Computed values

1. 2H-AlN, H_i-Be_Al complex, defect charge of 0: r2SCAN (remark: such values missed their lab check) nitrogen 1s initial-state chemical shift in binding energy, referenced to the perfect lattice and averaged over the 3 atoms in the lower-valued of 2 distinct sets lying 1.9 Å from the centre of the defect -0.17 eV, initial-state ΔEB(N 1s) w.r.t. perfect crystal (one atom at r = 1.9 Å from defect center, higher-valued of 2 site types at this r) 0.63 eV, initial-state N 1s core-level shift ΔEB with respect to the perfect crystal for the atom at 3.3 Å from the defect centre 0.14 eV, N 1s ΔBE (initial state, defective minus perfect crystal, 2-atom average at 3.7 Å from the defect center) -0.08 eV